| Formula | Symmetry | System | Theory | Result |
|---|---|---|---|---|
| tetragonal NbCo₂Pt | P4/mmm, no. 123 | on the lattice of VCo2Pt | SevenNet-0 (machine-learned potential) | Hill shear modulus 82.92 GPa; VRH-averaged elastic modulus E 233.2 GPa; c11 525.3 GPa; c12 407.3 GPa; c13 348.9 GPa; c33 491.2 GPa |
| RuCu4Al2 | I4mm | - | MACE-MPA-0 (machine-learned potential) | E_f 0.07 eV per atom |